Calculated properties

At the GGA-PBE level, a (001)-oriented film of cadmium (t ≈ 11 Å, outermost Cd atoms replaced with Mn) shows a density of states within about 0.2 eV of the Fermi level of 0.799 states/eV per atom, a spin polarisation near the Fermi level of -65.74 % and a largest spin moment on one atom of 3.868 μB.